First-principles data

With HSE06@PBE, we obtain for the (1 1 0) surface plane of rutile MgF2 (6.5-Å-thick slab) an ionization potential of 10.97 eV.
With revPBE+D3(BJ), we obtain for the (11-20) surface plane of In2Al3P3As2 [R3m] (8.1-Å-thick slab) an ionization potential of 5.26 eV.
Calculations on a free-standing 2D crystal of LiBiBr4 [C2/m] (2-layer) with HSE06@PBE yield an ionization potential of 7.49 eV.
With r²SCAN, we obtain for a free-standing 2D crystal of Sb2Te3 [R-3m] (2-layer) an ionization potential of 4.66 eV.